Calculated properties

When Zr2SiAsSe2 in P-4m2, No. 115 is calculated with r2SCAN+rVV10 (remark: metallic, and in good metals electrons carry most of the heat), the bulk/shear modulus ratio is 1.80, the longitudinal sound velocity is 5.40 km s⁻¹, the transverse elastic wave velocity vt is 3.05 km s⁻¹, the Debye sound velocity vD is 3.40 km s⁻¹, the θ_Debye is 379 K and the minimum lattice thermal conductivity κ_min is 0.90 W m⁻¹ K⁻¹.

When HfPdSn in P63mc, No. 186 is calculated with r2SCAN, the hafnium electric field gradient (Vzz) is -4.82 ×10²¹ V/m², the asymmetry parameter η of the Hf EFG tensor is 0.00, the magnitude of the Hf quadrupole coupling constant is 393 MHz, the highest NQR transition frequency for Hf is 84.2 MHz, the palladium electric field gradient (Vzz) is -0.88 ×10²¹ V/m² and the asymmetry parameter η of the Pd EFG tensor is 0.00.

We ran r2SCAN on V5CrRu4 in P4/mmm, No. 123 and found that its volume scaling exponent of the magnetic moment is 6.80 and its K is 215 GPa.

When LiSr2TcH6 in P-3m1, No. 164 is calculated with r2SCAN, the NN Tc–H separation is 1.81 Å, the NN Li–H separation is 1.99 Å and the NN Sr–H separation is 2.67 Å.

When Mg2HfPt9 in P4/mmm is calculated with r2SCAN, the 11 component of the elastic stiffness tensor in Voigt notation is 312 GPa, the 12 component of the elastic stiffness tensor in Voigt notation is 172 GPa, the 13 component of the elastic stiffness tensor in Voigt notation is 174 GPa, the 33 component of the elastic stiffness tensor in Voigt notation is 307 GPa, the 44 component of the elastic stiffness tensor in Voigt notation is 118 GPa and the 66 component of the elastic stiffness tensor in Voigt notation is 119 GPa.

We ran r2SCAN on PaH2Te in Pmmn and found that its volume-normalised absorption cross-section of a small spherical particle in water over 400–700 nm is 5.2 μm²/μm³ and its volume-normalised absorption cross-section of a small spherical particle in water over 700–1350 nm is 2.0 μm²/μm³.

We ran r2SCAN on Zr3CoIn in C2/m, No. 12 and found that its 46 component of the elastic stiffness tensor in Voigt notation is 3.2 GPa.

When Tl2Ag(CO3)2 in C2/m, No. 12 is calculated with r2SCAN shifted to the HSE06 gap, the refractive index along the b axis at 589 nm is 1.07, the n (λ = 589 nm, E at 17° to a) is 1.97 and the n (λ = 589 nm, E at 45° to c) is 2.12.

When TaPd2Pt in I-4m2, No. 119 is calculated with r2SCAN, the ρ × λ (worst axis) is 16.1 ×10⁻¹⁶ Ω m².

When Tl2PdF4 in I4/mmm is calculated with r2SCAN, the me* in the ab plane is 2.1 m_e and the electron effective mass me* along the c direction is 8.9 m_e.

When Rb2HfTeO6 in Fm-3m, No. 225 is calculated with r2SCAN, the ΔEf is -2.19 eV/atom.

We ran r2SCAN on Ru2ZrSn in P4/mmm and found that its cell volume per atom is 16.6 Å³ per atom.

When Cd3Al2Si3O12 garnet is calculated with r2SCAN, the 11 component of the elastic stiffness tensor in Voigt notation is 314 GPa, the 12 component of the elastic stiffness tensor in Voigt notation is 114 GPa and the 44 component of the elastic stiffness tensor in Voigt notation is 88.3 GPa.

When Yb2IrGe2 in C2/m, No. 12 is calculated with r2SCAN, the net magnetic moment μ is 0.14 μB/atom.

When CaAlNbO5 in C2/c, No. 15 is calculated with r2SCAN, the magnitude of the Al quadrupole coupling constant is 3.30 MHz, the highest NQR transition frequency for Al is 0.928 MHz, the niobium electric field gradient (Vzz) is 5.21 ×10²¹ V/m², the asymmetry parameter η of the Nb EFG tensor is 0.24, the magnitude of the Nb quadrupole coupling constant is 40.3 MHz and the highest NQR transition frequency for Nb is 6.69 MHz.

When Ca5Pd2Si in I4/mcm, No. 140 is calculated with r2SCAN, the volume scaling exponent of the magnetic moment is -1.54 and the K is 41.8 GPa.